Simulation summary

Crystal & Symmetry & Case & Theory & Remark & Si–H–Si bond angle [°] \\
\hline
diamond cubic Si & Fd-3m & interstitial H next to interstitial O, charge +1, Cs symmetry, atom: the defect's H, with 2 Si as neighbours & r2SCAN & - & 137 \\
hafnium(IV) silicate & I4$_1$/amd & P$_{Si}$–H$_{i}$ pair, charge -2, C1 symmetry, atom: the defect's H, with 2 Si as neighbours & r2SCAN & the structure may be metastable in r2SCAN & 157 \\
4H-carborundum & - & O$_{C}$–H$_{i}$ pair, 4H polytype, charge -1, C1 symmetry, atom: the defect's H, with 2 Si as neighbours & r2SCAN & - & 131 \\